Compound, Symmetry, System, Theory, Result, measured
trigonal CuYTe₂, "P3m1, trigonal", temperature: 300, "Boltzmann equation in PET-MAD, on a structure that the potential relaxed and DFT didn't", "wave-like tunneling fraction of κ_L at room temperature from the Boltzmann transport equation with a machine learning potential 2.13 %; 4-phonon scattering normalised by total scattering for heat-transporting modes at room temperature (phonon Boltzmann equation, MLFF) 10.7 %; MLIP-BTE mean free path Λ_50 at 50% thermal conductivity accumulation at room temperature 47.9 nm; lattice thermal conductivity along the a axis at room temperature from the Boltzmann transport equation with a machine learning interatomic potential 4.33 W/mK; bb component of the lattice thermal conductivity tensor at room temperature (BTE with MLIP force constants) 4.33 W/mK; phonon thermal conductivity along the c axis at room temperature from the BTE with an ML potential 3.08 W/mK", -
trigonal Sn₅Cu₂Pt₄Hf₄ScCaSb, "P3m1, trigonal", -, HSE06, theoretical electronic band gap 0.3 eV, -
orthorhombic Hg₅Pd₃Na (010) surface, "Aem2, orthorhombic", -, r2SCAN, vacuum work function 3.7 eV, -
monoclinic GeTe₂O₆, "P2₁/c, monoclinic", -, r2SCAN+rVV10, enthalpy of formation -1.4 eV per atom, -
YZnPO, R-3m, -, HSE06, average volume per atom 16 Å^3/atom, -
tetragonal OsTh₅Te₄, "P4/m, tetragonal", -, r2SCAN+rVV10, mass density 11.25 g/cm3; energy above the convex hull of competing phases 253 meV atom⁻¹; crystal binding energy relative to isolated atoms 5.95 eV per atom; N(E_F) 0.80 per eV per atom, -
TlCuHfS3, Pnma, -, phonons at Γ and the response to a field (r2SCAN), "relative permittivity ε_r (static, AMSET input) 25.0; effective polar-mode energy E_po 22 meV", -
L10 InMg (110) surface, -, -, r2SCAN, γ_surf 0.7 J m⁻², -
orthorhombic Cu₂Sr₃O₆, "Cmmm, orthorhombic", -, r2SCAN with independent particles and HSE06's gap, spread of the absorption onset energy E_onset between polarisations 0.52 eV; electronic contribution to the relative permittivity at the independent-particle level 5.13; maximum theoretical power conversion efficiency (PCE) of a solar absorber layer 500 nm thick 15.4 %; α(589 nm) 0.00 per μm, -
monoclinic Fe₂BaO₄, "P2₁/c, monoclinic", -, r2SCAN+U, mass density 4.71 g/cm3; energy above the convex hull of competing phases 9 meV atom⁻¹, "Fe2BaO4 (hexagonal, P63/mmc): density = 4.78 g/cm³ (298 K, X-ray)"
HgGe4Te5, P3m1, -, r2SCAN+rVV10, average volume per atom 28 Å^3/atom, -
CuPdO2, Pmna, start: r²SCAN, spin-polarised G0W0 from r2SCAN (with r2SCAN+U's spin-orbit coupling added), "r2SCAN+G0W0 band gap with SOC 1.71 eV; conduction band edge spin splitting (r2SCAN+G0W0 with SOC) 0.00 eV; onset of unoccupied d states measured from the conduction band bottom (G0W0+SOC, r2SCAN starting point) 0.00 eV", -
trigonal GaGe₂Si₂As, "P3m1, trigonal", temperature: 300, r2SCAN, "lattice thermal conductivity along the most conductive direction at room temperature (BTE, r2SCAN) 56.01 W/mK; isotopically pure average lattice thermal conductivity at room temperature (r2SCAN, BTE) 59.57 W/mK; relative weight of four-phonon processes in the scattering of heat-conducting phonons at room temperature (r2SCAN Boltzmann transport) 9.0 %; r2SCAN BTE mean free path Λ_50 at 50% thermal conductivity accumulation at room temperature 240.7 nm; lattice contribution to the thermal conductivity along a at room temperature (Boltzmann transport, r2SCAN functional) 56.01 W/mK; κ_L along b at room temperature (r2SCAN, phonon BTE) 56.01 W/mK", -
tetragonal Ga₂MgSiAs₄, "I4̄2m, tetragonal", -, r2SCAN, mass density 4.41 g/cm3; energy above the convex hull of competing phases 14 meV atom⁻¹; crystal binding energy relative to isolated atoms 3.37 eV per atom, -
orthorhombic BiLa₃O₇, "Cmcm, orthorhombic", -, Boltzmann equation in r2SCAN, "Wigner coherence term as a fraction of the total lattice thermal conductivity at room temperature (r2SCAN, Boltzmann transport) 14.86 %; lattice thermal conductivity anisotropy ratio κ_max/κ_min at room temperature (BTE, r2SCAN) 1.69; smallest principal value of the lattice thermal conductivity tensor at room temperature from the Boltzmann transport equation with r²SCAN 2.43 W/mK; average relative linewidth ⟨Γ/ω⟩ at room temperature from the r2SCAN phonon Boltzmann equation 4.53 %; r2SCAN direction-averaged lattice thermal conductivity κ_L at room temperature 3.2 W/mK", -
trigonal WRh₂O₆, "P321, trigonal", -, Boltzmann equation in r2SCAN+U, "wave-like tunneling fraction of the lattice thermal conductivity at room temperature from the Boltzmann transport equation with r2SCAN+U 2.00 %; ratio of κ_ph along the most conductive direction to that along the least conductive (300 K, Boltzmann equation, r²SCAN+U) 1.47; r2SCAN+U BTE phonon thermal conductivity κ_ph in the direction of poorest heat conduction at room temperature 13.34 W/mK; mean fractional linewidth ⟨Γ/ω⟩ at room temperature from the r2SCAN+U phonon Boltzmann equation 0.70 %; average lattice thermal conductivity at room temperature (r2SCAN+U) 15.4 W/mK", -